| compound | space group | method | heat of formation [eV atom⁻¹] |
|---|---|---|---|
| tantalum niobium sulfide (TaNbS) | P4/nmm, no. 129 | DFT-LDA | -0.76 |